Simulation summary

Calculations on a (001)-oriented NbP2 surface (C2/m, monoclinic) with r2SCAN yield a specific surface energy of 1.73 J/m².
Calculations on a (110)-oriented Al6Sb4Te3 surface (Imm2, orthorhombic) with r2SCAN+rVV10 yield a specific surface energy of 0.62 J/m².